{"formula": "AgAsO4", "sg": "C2/c, no. 15", "xc": "r2SCAN meta-GGA", "electronic band gap at the r2SCAN level without SOC [eV]": 1.54}
{"formula": "Hg2CdTe2S", "sg": "Cmc21, no. 36", "xc": "r2SCAN meta-GGA", "electronic band gap at the r2SCAN level without SOC [eV]": 0.24}